r2SCAN+rVV10 gives the etch step (*Ge)3GeBr + HBr(g) → (*Ge)2GeBr2 + *GeH (HBr breaking the Ge-Ge back bond) on H/Ge(111) at a coverage of one H on every top-layer Ge atom (computational cell spanning 1.25 nm² in the surface plane) a difference in outward supercell dipole between the transition state and the starting surface (TS minus surface) of -0.40 e Å, a transition-state Hirshfeld charge of the reacting bromine atom of -0.27 e, a transition-state Hirshfeld charge of the reacting hydrogen atom of -0.05 e and a change in outward dipole moment per cell from the initial surface to the adsorbed products of -0.13 e Å.